First-principles data

Task: estimate the HSE06+D3(BJ) result for S on O's site near the interface of amorphous HfO2 on monolayer MoS2 (1.2 Å into the amorphous HfO2 from interface 1, at a site bonded to 3 Hf) (remark: one site in one model; includes a wider rearrangement of the stack; not converged with the cell's size; this method missed its lab check; includes rebonding).
Answer: vertical level above valence band of monolayer MoS2 (charge +5 to +4) 1.12 eV, relaxation energy after the vertical transition (charge +5 to +4) 0.78 eV and mass-weighted displacement ΔQ between the charge states (+5/+4) 7.9 amu^½ Å